Computed values

[r2SCAN+rVV10] SiSeF8 in P-421m, #113: energy of formation = -2.60 eV/atom
[r2SCAN meta-GGA] Sr3LaWN5 in P21/c, #14: energy of formation = -1.20 eV/atom
[r2SCAN+rVV10] Ag2BiIO6 in P-1, #2: energy of formation = -0.59 eV/atom
[r2SCAN+U] Sr2LaAlO5 in C2, #5, no spin: energy of formation = -3.39 eV/atom
[r2SCAN+rVV10] AgRuS3 in P3m1, #156: energy of formation = -0.17 eV/atom
[r2SCAN meta-GGA] Ca5Fe6O14 in Cm: energy of formation = -2.31 eV/atom
[r2SCAN meta-GGA] Ni6Pd8In in Cmmm, #65: energy of formation = -0.10 eV/atom
[r2SCAN meta-GGA] Ti3CrN in Pm-3m, #221: energy of formation = -0.76 eV/atom
[r2SCAN+rVV10] 2H-WSeS in P63mc, #186: energy of formation = -0.76 eV/atom
[r2SCAN meta-GGA] Y2ScZrO5N in P1: energy of formation = -3.43 eV/atom
[r2SCAN+rVV10] NdFeTe3 in P4/nmm, #129: energy of formation = -0.89 eV/atom
[r2SCAN meta-GGA] NbMn4Si2 in P42/mnm, #136: energy of formation = -0.28 eV/atom
[r2SCAN meta-GGA] Hf2MnZn3 in R-3m, #166: energy of formation = -0.28 eV/atom
[r2SCAN meta-GGA] pre-perovskite PbTiO3 in I4/m, #87: energy of formation = -2.54 eV/atom; vs experiment: PbTiO3 (macedonite, P4mm): formation enthalpy = -1198.7 kJ/mol (298.15 K)
[r2SCAN+rVV10] La2Th3 in R-3m, #166: energy of formation = 0.04 eV/atom
[r2SCAN meta-GGA] BaCo4Pt2 in P-3: energy of formation = -0.31 eV/atom
[r2SCAN meta-GGA] AuMoN in P3m1, #156: energy of formation = -0.18 eV/atom
[r2SCAN meta-GGA] PdHf2O5 in P-1, #2: energy of formation = -2.91 eV/atom
[r2SCAN meta-GGA] CdBe2O3 in Pbcn, #60: energy of formation = -2.34 eV/atom
[HSE06 hybrid DFT] chalcopyrite LiInSe2 in I-42d: energy of formation = -1.01 eV/atom
[r2SCAN+rVV10] HgThMoSe6 in P1, #1: energy of formation = -0.96 eV/atom
[r2SCAN meta-GGA] Y3Rh2Ge in C2/c, #15: energy of formation = -0.87 eV/atom
[HSE06 hybrid DFT] MgCd2Ge3P6 in I-42d, #122: energy of formation = -0.24 eV/atom
[r2SCAN meta-GGA] CoGeS3 in I41/amd, #141: energy of formation = -0.20 eV/atom